Computed values

We ran PBEsol ΔSCF on r2SCAN+rVV10 geometries on a surface C atom (bonded to 3 H, and to C of the adsorbate; 0.2 Å below the adsorbate-free surface's top heavy atom) beside reacted acetic acid (turned into C3H7O2 (with CH3 from the slab, on Si)) on trimethylsilylated α-cristobalite SiO2(101) (2.4 OSiMe3/nm², 2.4 OH/nm²) (adsorbate coverage of 0.61 per nm²) (remark: its lab check passed, but had no case like this; one of several forms of this termination; other products may be lower) and found that its C 1s core-level binding energy (CLBE, from the surface's pre-adsorption vacuum level, aligned to one measured peak) is 289.73 eV.